Computed values

Compound & Space group & Theory & Linear birefringence & Index of refraction (n) \\
\hline
LaAlN$_{2}$ & I$\bar{4}$2d, No. 122 & r²SCAN, of the electrons alone, at long wavelengths & 0.118 & 2.609 \\